Calculated properties

crystal & space group & case & method & calculated band-gap energy [eV] \\
\hline
B2Al4N5As & P3m1 & - & M06-SX & 0.0 \\
InGaAl₈As₄P₆ & Pm, #6 & (001) in-plane biaxial strain of +0.75% & HSE06 & 2.1 \\
Ti$_{4}$Si$_{5}$Ge$_{3}$ & #8 & on the lattice of Zr4Si5Ge3 & HSE06 & 0.0 \\
Cd$_{2}$IrO$_{4}$ & #10 & on the lattice of Mn2IrO4 & optB88-vdW & 0.0 \\
WMo2Co & R-3m & - & r2SCAN & 0.0 \\
Ni$_{3}$GaC & #221 & - & HSE06 & 0.0 \\
Co4Ru5 & I4/mmm & +2% uniaxial strain along [110] & LDA & 0.0 \\
Al4InP2Sb3 & Imm2 & -0.75% uniaxial strain along [001] & PBEsol & 0.7 \\
HfNbSe$_{4}$ & #164 & - & HSE03 & 0.0 \\
Ag2CdBr2I2 & P1 & - & DSH & 4.1 \\
NpSi & #11 & +4.5% biaxial strain in the (100) plane & HSE06 & 0.0 \\
In$_{3}$Al$_{2}$N$_{2}$P$_{3}$ & #160 & -2% biaxial strain in the (0001) plane & GAM & 0.0 \\